Crystal & Symmetry & Case & Method & Remark & Result \\
\hline
CuEuOSe & P4/nmm & Zr substituting for Eu (ZrEu), 1 out of 8 & r2SCAN meta-GGA & - & density of states within about 0.4 eV of the Fermi level 0.618 states/eV per atom; spin polarisation near the Fermi level 70.93 %; net spin moment of the cell 43.57 μB; largest spin moment on one atom 6.119 μB \\
Be4B (tetraberyllium boride) & P4/nmm & (1 0 0) face, 10.0 Å thin film & DFT (PBEsol) & - & density of states within about 0.2 eV of the Fermi level 0.116 states/eV per atom \\
HfTa3WC5 & I4mm & (110) surface, 6.7 Å film & r2SCAN meta-GGA & - & mean distance to the nearest neighbour 2.153 Å; distance between the film's outermost nuclei 4.631 Å; shortest distance between two atoms 1.997 Å \\
(1 1 0)-oriented Ag4TeSe5 surface & I4/m & 6.2 Å thin film & rMS-RPBEl & - & density of states within about 0.2 eV of the Fermi level 0.581 states/eV per atom \\
La9Ga4 & I4/m & (001) surface, 7.6 Å film & HSE06 hybrid DFT & - & density of states within about 0.2 eV of the Fermi level 0.935 states/eV per atom \\
(11-20)-oriented RuTaGe surface & P-6m2 & 10.6 Å thin film & r2SCAN meta-GGA & - & mean distance to the nearest neighbour 2.562 Å; distance between the film's outermost nuclei 9.034 Å; shortest distance between two atoms 2.403 Å \\
Mg4MnSTe4 & I-4 & (100) surface, 14.7 Å film & HISS & - & ionization energy 5.9 eV \\
(0 1 0)-oriented NiRb4O4 surface & C2/m & 12.7 Å thin film & r2SCAN+rVV10 & - & largest spin moment on one atom 0.923 μB \\
Hf2ZrTiSe8 & P2/m & - & r2SCAN meta-GGA & doubtful: it includes the strain energy of another functional's geometry & formation energy -1.5 eV/atom \\
TiZr2C3 & I4/mmm & vanadium substituting for Ti, 1 out of 5 & r2SCAN meta-GGA & - & substitution energy 1.3 eV \\
(1 1 0)-oriented Al5Cu2Ni2Co surface & P4mm & 6.1 Å thin film & DFT (PBEsol) & - & work function 4.8 eV \\
La8SiGe5 & I-4 & neutral N interstitial defect (N_i), vs. pure elements, 28 atoms/cell & DFT-LDA & doubtful: it includes the strain energy of another functional's geometry & formation energy -1.8 eV \\
SnAuAg4 & C2/m & - & r2SCAN meta-GGA & - & density of states within about 0.4 eV of the Fermi level 0.269 states/eV per atom; energy of mixing from Ag5Sn and Au5Sn in the C2/m structure -29.13 meV/atom \\
(1 0 0)-oriented AlFeLa2O6 surface & I4/m & 5.4 Å thin film & SOGGA & not the ground state & largest spin moment on one atom 3.838 μB \\
(1 0 1)-oriented GaNi2Sc3 surface & P4/mmm & 12.0 Å thin film & PET-OMat-S (machine-learned potential) & - & surface energy 1.5 J/m2 \\
Ru2Co & P-3m1 & Pd substituting for Ru, 1 in 18 & r2SCAN+rVV10 & - & density of states within about 0.4 eV of the Fermi level 1.123 states/eV per atom; spin polarisation near the Fermi level -16.13 %; largest spin moment on one atom 2.005 μB \\
(11-20)-oriented InSiO3 surface & P-31m & 4.8 Å thin film & HISS & - & calculated band gap 4.5 eV \\
TlU2Se6 & Immm & - & DFT (PBEsol) & - & density of states within about 0.2 eV of the Fermi level 1.445 states/eV per atom; spin polarisation near the Fermi level 91.74 %; largest spin moment on one atom 1.688 μB \\
SrAl2Te4 & I422 & neutral Te vacancy, 28-atom cell & CAM-B3LYP & - & calculated widest gap near the Fermi level 4.403 eV; calculated gap between filled and empty levels 4.403 eV \\
KCuF3 & Pm-3m & - & MS-PBEl & - & density of states within about 0.4 eV of the Fermi level 0.338 states/eV per atom \\
Hf4RhCu & P4/mmm & (110) surface, 9.0 Å film & r2SCAN+SOC & - & work function 4.0 eV \\
MoZrPdSe6 & Cm & 2D slab, layer count 1 & MACE-MPA-0 (machine-learned potential) & doubtful: it includes the strain energy of another functional's geometry & formation energy -0.6 eV/atom \\
Al2In3PAs4 & Imm2 & - & DFT (PBEsol) & - & calculated smallest direct gap 0.555 eV \\
WN2 (tungsten dinitride) & Fd-3m & - & optB86b-vdW & - & calculated widest gap near the Fermi level 0.688 eV; calculated gap between filled and empty levels 0.688 eV \\
NaK2SbO4 & I-4 & - & DFT (PBEsol) & - & mean electron effective mass 0.48 m_e \\
BeLiN & P21/c & P substituting for N (PN), 1 out of 16 & HSE06 hybrid DFT & - & calculated widest gap near the Fermi level 3.377 eV; calculated gap between filled and empty levels 3.377 eV \\
MoTe2 (molybdenum ditelluride) & P-6m2 & neutral Mo on the Te site (MoTe) (site 2 of 4), 48-site supercell & mBEEF & doubtful & net spin moment of the cell 0.125 μB; largest spin moment on one atom 0.070 μB \\
BaNiAuP & P4/nmm & (101) surface, 11.0 Å film & GAM & doubtful: it includes the strain energy of another functional's geometry & surface energy 0.5 J/m2 \\
(11-20)-oriented WTi6O12 surface & R-3 & 9.0 Å thin film & r2SCAN+D3(BJ) & - & calculated band gap 0.0 eV \\
rhombohedral perovskite lanthanum chromite & - & Pb substituting for La (PbLa), 1 out of 8 & DFT (PBEsol) & doubtful & net spin moment of the cell 0.000 μB; largest spin moment on one atom 2.069 μB \\
AlSc2Ca2Se6 & C2/m & - & DFT-LDA & - & calculated band gap 0.0 eV \\
Zn6Au4Sr & P-6m2 & neutral Zn-site vacancy (VZn) (11-fold site), vs. pure elements, 33 atoms/cell & HSE06 hybrid DFT & doubtful: it includes the strain energy of another functional's geometry & formation energy 0.8 eV \\